1. polar o-ZrO$_2$ with 6.25% of the cations replaced by Ce, uniform switching through the tetragonal structure, (111) film, ε$_{biax}$ = +2%, one quasirandom Zr$_{30}$Ce$_2$O$_{64}$ cell: r²SCAN (remark: the same calculation in r2SCAN+rVV10 missed its lab check; the tetragonal structure is distorted; real films switch at far lower fields) intrinsic E$_c$ from the steepest slope of the path (forward) 6.4 MV/cm, homogeneous-switching coercive field from the path's steepest slope, backward 6.0 MV/cm
2. magnesium-doped Hf$_{0.5}$Zr$_{0.5}$O$_2$ in the polar Pca2_1 phase, Mg on 3.12% of cation sites with compensating V_O on 1.56% of O sites, (111) epitaxial film, biaxial strain of -2%, alloy modelled by one Zr$_{16}$Hf$_{15}$MgO$_{63}$ SQS, spatially uniform switching where the spacer layers turn polar and the polar layers turn into spacers: GGA-PBEsol (remark: the same calculation in r2SCAN+rVV10 missed its lab check; real films switch at far lower fields) intrinsic E$_c$ from the steepest slope of the path (forward) 9.0 MV/cm, homogeneous-switching coercive field from the path's steepest slope, backward 5.7 MV/cm
3. Pca21-phase HfO$_2$ doped with 3.12% Y and 3.12% Sc (cation-site basis) and containing 1.56% compensating O vacancies (O-site basis), fully relaxed, one Hf$_{30}$YScO$_{63}$ SQS, uniform shift-across (SA) switching path through Pbcm, O passing through the cation planes: LDA (remark: the same calculation in r2SCAN+rVV10 missed its lab check; real films switch at far lower fields) intrinsic E$_c$ from the steepest slope of the path (forward) 19.7 MV/cm, homogeneous-switching coercive field from the path's steepest slope, backward 19.6 MV/cm
4. ZrO$_2$ in the polar orthorhombic Pca2_1 structure with Ge replacing 6.25% of the cations, the dopants filling adjacent (001) cation planes of the polar phase in turn, stress-free Zr$_{30}$Ge$_2$O$_{64}$ supercell, uniform polarization switching through the Pbcm phase, oxygen passing through the cation planes: r²SCAN+rVV10 (remark: this method missed its lab check; real films switch at far lower fields) intrinsic E$_c$ from the steepest slope of the path (forward) 15.3 MV/cm, homogeneous-switching coercive field from the path's steepest slope, backward 15.2 MV/cm